Calculated properties

HSE03 run on Sn2SeTe, sheet, on the lattice of Ge2SeTe (remark: doubtful: this k-mesh is coarse for a metal) finished: WF = 3.4 eV
BLYP run on NbWTe₄, sheet, -1.5% in-plane biaxial strain finished: WF = 4.6 eV
DFT (r2SCAN) run on HfMoTe₄, sheet finished: WF = 5.2 eV
DFT (PBE) run on TaMoTe₄, sheet finished: WF = 5.0 eV
PBE+SOC run on WVS₄, sheet, +2.4% in-plane biaxial strain finished: WF = 5.9 eV
DFT (PBE) run on Ca2FeO3Cl, sheet finished: WF = 4.8 eV
PBE+SOC run on CuO, sheet, on the lattice of SnO finished: WF = 4.7 eV
WC run on SnSSe, sheet, lattice parameters set to WSSe values (remark: doubtful) finished: WF = 5.4 eV
DFT (PBEsol) run on Sc₄SiOCl₄, sheet (remark: doubtful) finished: WF = 4.4 eV
DFT (PBEsol) run on ZrSeTe, sheet (remark: doubtful) finished: WF = 5.0 eV
DFT-LDA run on NiOCl, sheet finished: WF = 6.1 eV
DFT (PBEsol) run on tantalum iridium telluride, sheet, -0.5% in-plane biaxial strain finished: WF = 4.4 eV
DFT (PBEsol) run on TaWS4, sheet, +1.5% uniaxial strain in its plane, at right angles to a shortest lattice vector finished: WF = 5.9 eV
DFT (PBE) run on NbSnSSe₃, sheet (remark: doubtful) finished: WF = 5.3 eV
DFT (PBEsol) run on ordered NbS₁.₅Se₀.₅, sheet, lattice parameters set to Mo₂S₃Se values (remark: doubtful) finished: WF = 5.9 eV
revPBE run on Ga₂SeTe₂, sheet finished: WF = 5.1 eV